HSE06 gives an intact H$_2$ molecule in the interstitial space of amorphous In–Ga–Zn oxide (In/Ga/Zn = 2/2/1) (remark: a learned potential made the glass; not checked against measurements) a σ(min. single-hop E$_a$) over void-adjacent sites (H$_2$ migration, q = 0) of 0.26 eV and a std. dev. among sites neighboring voids of the lowest single-hop activation barrier from H$_2$ to one metal-coordinated H plus a hydroxyl (charge 0) of 0.30 eV.
r2SCAN gives a single H$_2$ molecule in an interstitial position in amorphous 1:1 Ga-Zn oxide (remark: a learned potential made the glass; not checked against measurements) a std. dev. among sites neighboring voids of the lowest single-hop activation barrier from H$_2$ to one metal-coordinated H plus a hydroxyl (charge 0) of 0.35 eV and a σ(min. single-hop E$_a$) over void-adjacent sites (H$_2$ migration, q = 0) of 0.42 eV.
HSE06 predicts that a single H$_2$ molecule in an interstitial position in amorphous 1:2 In-Zn oxide (remark: a learned potential made the glass; not checked against measurements) has a std. dev. among sites neighboring voids of the lowest single-hop activation barrier from H$_2$ to one metal-coordinated H plus a hydroxyl (charge 0) of 0.09 eV and a σ(min. single-hop E$_a$) over void-adjacent sites (H$_2$ migration, q = 0) of 0.25 eV.